{"formula": "methylated amorphous SiO2 with 2.8 Si-CH3/nm² and 1.4 OH/nm² (model of SiOCH)", "case": "reaction O-H* + RuCpEt(CO)2 → O-Ru(C5H5)(CO)2* + C2H6 (RuCpEt(CO)2 = dicarbonyl(cyclopentadienyl)(ethyl)ruthenium) at a full inhibitor layer of acetic acid (bound by AcOH + OH* → C2H3O2* + H2O; 0.7 per nm²), 1.45 nm² supercell, gas pressure 10 Pa", "xc": "transition-state theory on HSE06-D3(BJ)//r2SCAN+rVV10", "remark": "not checked against measurements; one patch of a glass that a learned potential made; the slab may have a lower form; with estimated vibrations", "log10(k/s⁻¹) from the adsorbed state at 250 °C": -9.5}